{"formula": "Ge3Pb5", "sg": "Fmm2", "xc": "PBEsol", "computed band gap [eV]": 0.0}
{"formula": "Sn2Ir(311) surface", "sg": "Fm-3m", "case": "d_slab = 9.6 Å", "xc": "optB86b-vdW", "computed band gap [eV]": 0.0, "measured": "bulk Sn2Ir (Fm-3m): band gap 0 eV (a metal, no gap)"}